Simulation summary

r2SCAN+rVV10 gives a-ZrO2-BaO-TiO2 (molar ratio 76:17:7) (remark: a learned potential made the glass) a harmonic cV at 100 K of 0.181 J/(g K), a harmonic cV at 150 K of 0.275 J/(g K), a harmonic cV at 200 K of 0.346 J/(g K), a harmonic cV at 250 K of 0.398 J/(g K), a harmonic cV at 300 K of 0.436 J/(g K) and a harmonic cV at 400 K of 0.482 J/(g K).